DFT results

hexagonal La2RuCo3 (P63/mmc), Ag incorporated on the Ru sublattice, 1 in 6 by vdW-DF2 -> substitutional energy 0.71 eV
tetragonal Au2Cu (I4/mmm), Ga incorporated on the Au sublattice, 1 in 18 by r²SCAN+SOC (remark: doubtful: it includes the strain energy of another functional's geometry) -> substitutional energy -0.09 eV
tetragonal Fe2Co4CGe2 (I4/mmm) by PET-OMat-S (machine-learned potential) (remark: without LO-TO splitting) -> ω_max(Γ) 715 cm⁻¹
Hf2CrIn (P4/mmm), (110) surface, 6.9 Å film by r2SCAN (remark: doubtful) -> net spin moment 0.61 Bohr magnetons per atom
orthorhombic BaSr2RhO5(010) slab (Immm), 11.9 Å film by PBEsol+DMFT -> calculated band gap 0.00 eV
Sc2AuAg3 (P4mm) by r2SCAN -> density of states within about 0.4 eV of the Fermi energy 0.375 states/eV per atom
trigonal BaSbAsO6 (P312), neutral interstitial As, 27-atom cell by r2SCAN -> max. displacement of host atoms 0.701 Å
orthorhombic RuNi5(010) slab (Pmmn), 11.2 Å film by r2SCAN -> workfunction 4.53 eV
Mg2Mo3O8 (P63mc), Sc substituting for Mo, 1 in 6 by r2SCAN (remark: doubtful: a label or description may not fit the structure that was computed) -> density of states within about 0.4 eV of the Fermi energy 0.157 states/eV per atom
monoclinic KNaTl2O2(010) slab (Cm), 7.1 Å film by SevenNet-l3i5 (machine-learned potential) -> specific surface energy 0.16 J m-2
hexagonal Mo2Rh3Co3 (P-6m2), Cu incorporated on the Co sublattice, 1 in 9 by PBEsol -> density of states within about 0.4 eV of the Fermi energy 0.856 states/eV per atom, spin polarization ratio near the Fermi energy -2.13 %, total spin magnetic moment of the cell 3.374 μ_B, maximum spin magnetic moment on a single atom 0.565 μ_B
orthorhombic CaSc2O4 (calcium scandate) (Cmcm) by HSE06 -> lattice parameter along the a axis 3.110 Å, lattice parameter b 10.27 Å, unit cell dimension c 10.36 Å, density 3.893 g cm⁻³, mean nearest-neighbour distance 2.110 Å, mean Sc–neighbor distance (6 nearest neighbors) 2.131 Å; vs experiment: CaSc2O4 (Pnma): density = 3.89 g/cm³
As2Te3 (C2/m) by r²SCAN+D3(BJ) -> atomic volume 28.1 Å³ per atom
Sc2FeCo3 (P63/mmc), (10-10) surface, 12.6 Å film by PBEsol -> mean nearest-neighbour distance 2.474 Å, z_max − z_min of the slab's atomic positions 11.32 Å, shortest interatomic distance 2.309 Å
monoclinic Pd2SeS3(100) slab (P21), 5.8 Å film by MS-PBEl (remark: doubtful: it includes the strain energy of another functional's geometry) -> specific surface energy 0.24 J m-2
tetragonal BaGa3Al(100) slab (I4mm), 9.1 Å film by r2SCAN -> density of states within about 0.2 eV of the Fermi energy 0.518 states/eV per atom